Within r2SCAN meta-GGA, ZrTiO$_4$ (zirconium titanate) in P2/c, no. 13 is found to have an RMS atomic displacement (Zr, a axis, 298 K) of 0.059 Å, a r.m.s. amplitude of vibration of zirconium parallel to the b axis at 298 K of 0.058 Å, a r.m.s. amplitude of thermal vibration of Zr along the c-axis at T = 298 K of 0.058 Å, an RMS atomic displacement (Ti, a axis, 298 K) of 0.058 Å, a r.m.s. amplitude of vibration of titanium parallel to the b axis at 298 K of 0.061 Å and a r.m.s. amplitude of thermal vibration of Ti along the c-axis at T = 298 K of 0.056 Å.
Within r2SCAN+rVV10, monoclinic C2H3O7PU in P21/c, monoclinic is found to have an RMS atomic displacement (O, a axis, 298 K) of 0.132 Å, a r.m.s. amplitude of vibration of oxygen parallel to the b axis at 298 K of 0.121 Å and a r.m.s. amplitude of thermal vibration of O along the c-axis at T = 298 K of 0.134 Å.
Within r2SCAN meta-GGA, C3 La2 N6 in C2/m, no. 12 is found to have an RMS atomic displacement (La, a axis, 298 K) of 0.083 Å, a r.m.s. amplitude of vibration of lanthanum parallel to the b axis at 298 K of 0.082 Å, a r.m.s. amplitude of thermal vibration of La along the c-axis at T = 298 K of 0.080 Å, an RMS atomic displacement (C, a axis, 298 K) of 0.099 Å, a r.m.s. amplitude of vibration of carbon parallel to the b axis at 298 K of 0.109 Å and a r.m.s. amplitude of thermal vibration of C along the c-axis at T = 298 K of 0.079 Å.
Within r2SCAN meta-GGA, K1 Na1 Nb1 O5 Sm1 in P4/nmm, no. 129 is found to have a r.m.s. amplitude of thermal vibration of Nb along the c-axis at T = 298 K of 0.067 Å, an rms thermal displacement of Nb atoms normal to the c axis at 298 K of 0.070 Å, a r.m.s. amplitude of thermal vibration of O along the c-axis at T = 298 K of 0.113 Å and an rms thermal displacement of O atoms normal to the c axis at 298 K of 0.091 Å.
Within r2SCAN meta-GGA, BaCrSe2F in P21/m is found to have an RMS atomic displacement (Ba, a axis, 298 K) of 0.132 Å, a r.m.s. amplitude of vibration of barium parallel to the b axis at 298 K of 0.084 Å, a r.m.s. amplitude of thermal vibration of Ba along the c-axis at T = 298 K of 0.118 Å, an RMS atomic displacement (Cr, a axis, 298 K) of 0.086 Å, a r.m.s. amplitude of vibration of chromium parallel to the b axis at 298 K of 0.082 Å and a r.m.s. amplitude of thermal vibration of Cr along the c-axis at T = 298 K of 0.091 Å.
barium magnesium phosphide (Ba$_2$Mg$_2$P$_3$) in C2/m, no. 12 was studied in r2SCAN+rVV10, where its RMS atomic displacement (P, a axis, 298 K) equals 0.089 Å, its r.m.s. amplitude of vibration of phosphorus parallel to the b axis at 298 K equals 0.097 Å and its r.m.s. amplitude of thermal vibration of P along the c-axis at T = 298 K equals 0.090 Å.
Within r2SCAN+rVV10, MgAl2Te2Se2 in P1 is found to have an RMS atomic displacement (Te, a axis, 298 K) of 0.116 Å, a r.m.s. amplitude of vibration of tellurium parallel to the b axis at 298 K of 0.111 Å, a r.m.s. amplitude of thermal vibration of Te along the c-axis at T = 298 K of 0.118 Å, an RMS atomic displacement (Se, a axis, 298 K) of 0.112 Å, a r.m.s. amplitude of vibration of selenium parallel to the b axis at 298 K of 0.115 Å and a r.m.s. amplitude of thermal vibration of Se along the c-axis at T = 298 K of 0.107 Å.
B4 Gd2 O9 in P$\bar{1}$, no. 2 was studied in r2SCAN meta-GGA, where its RMS atomic displacement (O, a axis, 298 K) equals 0.068 Å, its r.m.s. amplitude of vibration of oxygen parallel to the b axis at 298 K equals 0.071 Å and its r.m.s. amplitude of thermal vibration of O along the c-axis at T = 298 K equals 0.070 Å.
Within r2SCAN meta-GGA, BiTaO$_4$ (bismuth tantalate) in P$\bar{1}$, no. 2 is found to have an RMS atomic displacement (O, a axis, 298 K) of 0.090 Å, a r.m.s. amplitude of vibration of oxygen parallel to the b axis at 298 K of 0.092 Å and a r.m.s. amplitude of thermal vibration of O along the c-axis at T = 298 K of 0.091 Å.
Within r2SCAN meta-GGA, BaZnOS (barium zinc oxysulfide) in Cmcm, no. 63 is found to have an RMS atomic displacement (O, a axis, 298 K) of 0.122 Å, a r.m.s. amplitude of vibration of oxygen parallel to the b axis at 298 K of 0.109 Å, a r.m.s. amplitude of thermal vibration of O along the c-axis at T = 298 K of 0.100 Å, an RMS atomic displacement (S, a axis, 298 K) of 0.078 Å, a r.m.s. amplitude of vibration of sulfur parallel to the b axis at 298 K of 0.092 Å and a r.m.s. amplitude of thermal vibration of S along the c-axis at T = 298 K of 0.105 Å.
Within r2SCAN meta-GGA, aluminum tin oxide (Al$_4$SnO$_7$) in Pmn2$_1$, no. 31 is found to have an RMS atomic displacement (O, a axis, 298 K) of 0.092 Å, a r.m.s. amplitude of vibration of oxygen parallel to the b axis at 298 K of 0.096 Å and a r.m.s. amplitude of thermal vibration of O along the c-axis at T = 298 K of 0.096 Å.
silver rhodium sulfide (AgRhS$_2$) in P2$_1$/m, no. 11 was studied in r2SCAN meta-GGA, where its RMS atomic displacement (Ag, a axis, 298 K) equals 0.186 Å, its r.m.s. amplitude of vibration of silver parallel to the b axis at 298 K equals 0.225 Å, its r.m.s. amplitude of thermal vibration of Ag along the c-axis at T = 298 K equals 0.089 Å, its RMS atomic displacement (Rh, a axis, 298 K) equals 0.068 Å, its r.m.s. amplitude of vibration of rhodium parallel to the b axis at 298 K equals 0.065 Å and its r.m.s. amplitude of thermal vibration of Rh along the c-axis at T = 298 K equals 0.070 Å.
Mg2NiWO6 in R3 was studied in r2SCAN+U, where its r.m.s. amplitude of thermal vibration of Mg along the c-axis at T = 298 K equals 0.079 Å, its rms thermal displacement of Mg atoms normal to the c axis at 298 K equals 0.072 Å, its r.m.s. amplitude of thermal vibration of Ni along the c-axis at T = 298 K equals 0.070 Å, its rms thermal displacement of Ni atoms normal to the c axis at 298 K equals 0.065 Å, its r.m.s. amplitude of thermal vibration of W along the c-axis at T = 298 K equals 0.055 Å and its rms thermal displacement of W atoms normal to the c axis at 298 K equals 0.055 Å.
Within r2SCAN meta-GGA, Y$_2$Si$_2$O$_7$ (yttrium disilicate) in P2$_1$/m, no. 11 is found to have an RMS atomic displacement (O, a axis, 298 K) of 0.083 Å, a r.m.s. amplitude of vibration of oxygen parallel to the b axis at 298 K of 0.084 Å and a r.m.s. amplitude of thermal vibration of O along the c-axis at T = 298 K of 0.084 Å.
Within r2SCAN meta-GGA, hexagonal rubidium zinc fluoride in P6$_3$/mmc, no. 194 is found to have a r.m.s. amplitude of thermal vibration of Rb along the c-axis at T = 298 K of 0.118 Å, an rms thermal displacement of Rb atoms normal to the c axis at 298 K of 0.109 Å, a r.m.s. amplitude of thermal vibration of Zn along the c-axis at T = 298 K of 0.081 Å, an rms thermal displacement of Zn atoms normal to the c axis at 298 K of 0.086 Å, a r.m.s. amplitude of thermal vibration of F along the c-axis at T = 298 K of 0.115 Å and an rms thermal displacement of F atoms normal to the c axis at 298 K of 0.115 Å.
Cu3NbTe2S2 in Cmm2 was studied in r2SCAN meta-GGA, where its RMS atomic displacement (Cu, a axis, 298 K) equals 0.113 Å, its r.m.s. amplitude of vibration of copper parallel to the b axis at 298 K equals 0.121 Å, its r.m.s. amplitude of thermal vibration of Cu along the c-axis at T = 298 K equals 0.118 Å, its RMS atomic displacement (Nb, a axis, 298 K) equals 0.076 Å, its r.m.s. amplitude of vibration of niobium parallel to the b axis at 298 K equals 0.082 Å and its r.m.s. amplitude of thermal vibration of Nb along the c-axis at T = 298 K equals 0.082 Å.
Within r2SCAN meta-GGA, Ba1 Bi1 Cl1 O2 in Cmcm, no. 63 is found to have an RMS atomic displacement (O, a axis, 298 K) of 0.097 Å, a r.m.s. amplitude of vibration of oxygen parallel to the b axis at 298 K of 0.127 Å, a r.m.s. amplitude of thermal vibration of O along the c-axis at T = 298 K of 0.094 Å, an RMS atomic displacement (Cl, a axis, 298 K) of 0.152 Å, a r.m.s. amplitude of vibration of chlorine parallel to the b axis at 298 K of 0.149 Å and a r.m.s. amplitude of thermal vibration of Cl along the c-axis at T = 298 K of 0.128 Å.
Fe1 Sb1 Se1 in P2$_1$/c, no. 14 was studied in r2SCAN meta-GGA, where its RMS atomic displacement (Se, a axis, 298 K) equals 0.061 Å, its r.m.s. amplitude of vibration of selenium parallel to the b axis at 298 K equals 0.060 Å and its r.m.s. amplitude of thermal vibration of Se along the c-axis at T = 298 K equals 0.060 Å.
Within r2SCAN+U, calcium manganese oxide (Ca$_5$Mn$_4$O$_9$) in Cm, no. 8 is found to have an RMS atomic displacement (Ca, a axis, 298 K) of 0.072 Å, a r.m.s. amplitude of vibration of calcium parallel to the b axis at 298 K of 0.068 Å, a r.m.s. amplitude of thermal vibration of Ca along the c-axis at T = 298 K of 0.071 Å, an RMS atomic displacement (Mn, a axis, 298 K) of 0.081 Å, a r.m.s. amplitude of vibration of manganese parallel to the b axis at 298 K of 0.089 Å and a r.m.s. amplitude of thermal vibration of Mn along the c-axis at T = 298 K of 0.082 Å.
calcium magnesium oxide (CaMg$_3$O$_4$) in Cmmm, no. 65 was studied in r2SCAN meta-GGA, where its RMS atomic displacement (O, a axis, 298 K) equals 0.069 Å, its r.m.s. amplitude of vibration of oxygen parallel to the b axis at 298 K equals 0.070 Å and its r.m.s. amplitude of thermal vibration of O along the c-axis at T = 298 K equals 0.069 Å.
Within r2SCAN meta-GGA, Nb1 O8 Sc1 Si2 in I$\bar{4}$m2, no. 119 is found to have a r.m.s. amplitude of thermal vibration of O along the c-axis at T = 298 K of 0.064 Å and an rms thermal displacement of O atoms normal to the c axis at 298 K of 0.077 Å.
Al2 S2 Se1 in I4$_1$md, no. 109 was studied in r2SCAN+rVV10, where its r.m.s. amplitude of thermal vibration of Al along the c-axis at T = 298 K equals 0.108 Å, its rms thermal displacement of Al atoms normal to the c axis at 298 K equals 0.104 Å, its r.m.s. amplitude of thermal vibration of Se along the c-axis at T = 298 K equals 0.117 Å, its rms thermal displacement of Se atoms normal to the c axis at 298 K equals 0.147 Å, its r.m.s. amplitude of thermal vibration of S along the c-axis at T = 298 K equals 0.105 Å and its rms thermal displacement of S atoms normal to the c axis at 298 K equals 0.102 Å.
Within r2SCAN meta-GGA, intermetallic CePtIn in P$\bar{6}$2m, no. 189 is found to have a r.m.s. amplitude of thermal vibration of Ce along the c-axis at T = 298 K of 0.086 Å, an rms thermal displacement of Ce atoms normal to the c axis at 298 K of 0.089 Å, a r.m.s. amplitude of thermal vibration of Pt along the c-axis at T = 298 K of 0.091 Å, an rms thermal displacement of Pt atoms normal to the c axis at 298 K of 0.097 Å, a r.m.s. amplitude of thermal vibration of In along the c-axis at T = 298 K of 0.095 Å and an rms thermal displacement of In atoms normal to the c axis at 298 K of 0.088 Å.
Within r2SCAN meta-GGA, Ag2ZrTeO6 in R-3 is found to have a r.m.s. amplitude of thermal vibration of O along the c-axis at T = 298 K of 0.096 Å and an rms thermal displacement of O atoms normal to the c axis at 298 K of 0.086 Å.
ZrVP in Pnma was studied in r2SCAN meta-GGA, where its RMS atomic displacement (P, a axis, 298 K) equals 0.060 Å, its r.m.s. amplitude of vibration of phosphorus parallel to the b axis at 298 K equals 0.057 Å and its r.m.s. amplitude of thermal vibration of P along the c-axis at T = 298 K equals 0.065 Å.
Within r2SCAN meta-GGA, Cr2 Mn1 S1 Se3 in Cm, no. 8 is found to have an RMS atomic displacement (Mn, a axis, 298 K) of 0.090 Å, a r.m.s. amplitude of vibration of manganese parallel to the b axis at 298 K of 0.107 Å, a r.m.s. amplitude of thermal vibration of Mn along the c-axis at T = 298 K of 0.110 Å, an RMS atomic displacement (Cr, a axis, 298 K) of 0.081 Å, a r.m.s. amplitude of vibration of chromium parallel to the b axis at 298 K of 0.075 Å and a r.m.s. amplitude of thermal vibration of Cr along the c-axis at T = 298 K of 0.075 Å.
Within r2SCAN meta-GGA, intermetallic Ni$_3$Pt in I4/mmm, no. 139 is found to have a r.m.s. amplitude of thermal vibration of Ni along the c-axis at T = 298 K of 0.070 Å, an rms thermal displacement of Ni atoms normal to the c axis at 298 K of 0.070 Å, a r.m.s. amplitude of thermal vibration of Pt along the c-axis at T = 298 K of 0.063 Å and an rms thermal displacement of Pt atoms normal to the c axis at 298 K of 0.062 Å.
Within r2SCAN meta-GGA, barium zirconium fluoride (Ba$_3$ZrF$_{10}$) in Cmcm, no. 63 is found to have an RMS atomic displacement (Ba, a axis, 298 K) of 0.094 Å, a r.m.s. amplitude of vibration of barium parallel to the b axis at 298 K of 0.095 Å, a r.m.s. amplitude of thermal vibration of Ba along the c-axis at T = 298 K of 0.109 Å, an RMS atomic displacement (Zr, a axis, 298 K) of 0.078 Å, a r.m.s. amplitude of vibration of zirconium parallel to the b axis at 298 K of 0.083 Å and a r.m.s. amplitude of thermal vibration of Zr along the c-axis at T = 298 K of 0.076 Å.
Within r2SCAN+U, Ba3 Fe3 Nb1 O14 Si2 in P321, no. 150 is found to have a r.m.s. amplitude of thermal vibration of Si along the c-axis at T = 298 K of 0.075 Å, an rms thermal displacement of Si atoms normal to the c axis at 298 K of 0.078 Å, a r.m.s. amplitude of thermal vibration of O along the c-axis at T = 298 K of 0.102 Å and an rms thermal displacement of O atoms normal to the c axis at 298 K of 0.109 Å.
lanthanum dysprosium sulfide (LaDy$_3$S$_6$) in P2$_1$/m, no. 11 was studied in r2SCAN meta-GGA, where its RMS atomic displacement (La, a axis, 298 K) equals 0.085 Å, its r.m.s. amplitude of vibration of lanthanum parallel to the b axis at 298 K equals 0.076 Å, its r.m.s. amplitude of thermal vibration of La along the c-axis at T = 298 K equals 0.086 Å, its RMS atomic displacement (Dy, a axis, 298 K) equals 0.089 Å, its r.m.s. amplitude of vibration of dysprosium parallel to the b axis at 298 K equals 0.083 Å and its r.m.s. amplitude of thermal vibration of Dy along the c-axis at T = 298 K equals 0.085 Å.
barium gadolinium zinc oxide (Ba$_5$Gd$_8$Zn$_4$O$_{21}$) in I4/m, no. 87 was studied in r2SCAN meta-GGA, where its r.m.s. amplitude of thermal vibration of Ba along the c-axis at T = 298 K equals 0.087 Å, its rms thermal displacement of Ba atoms normal to the c axis at 298 K equals 0.089 Å, its r.m.s. amplitude of thermal vibration of Gd along the c-axis at T = 298 K equals 0.065 Å, its rms thermal displacement of Gd atoms normal to the c axis at 298 K equals 0.065 Å, its r.m.s. amplitude of thermal vibration of Zn along the c-axis at T = 298 K equals 0.077 Å and its rms thermal displacement of Zn atoms normal to the c axis at 298 K equals 0.075 Å.
MgSiO3 in Pbca was studied in r2SCAN meta-GGA, where its RMS atomic displacement (Mg, a axis, 298 K) equals 0.069 Å, its r.m.s. amplitude of vibration of magnesium parallel to the b axis at 298 K equals 0.079 Å, its r.m.s. amplitude of thermal vibration of Mg along the c-axis at T = 298 K equals 0.075 Å, its RMS atomic displacement (Si, a axis, 298 K) equals 0.058 Å, its r.m.s. amplitude of vibration of silicon parallel to the b axis at 298 K equals 0.058 Å and its r.m.s. amplitude of thermal vibration of Si along the c-axis at T = 298 K equals 0.062 Å.